First-principles data

Au₂RhSr₅ (C2/c, #15); r2SCAN; mean Bader charge (Sr): 1.19 e; mean Bader charge (Rh): -2.14 e; mean Bader charge (Au): -1.92 e
Au₅Si (Cm, #8); r2SCAN; mean Bader charge (Au): -0.20 e; mean Bader charge (Si): 1.00 e